At the DFT-r2SCAN level, Sr3Sc2O6 (R-3c) shows a volumetric mass density of 4.76 g/cm^3, a formation energy with respect to competing phases of 25 meV/atom and a cohesive energy of 6.15 eV per atom.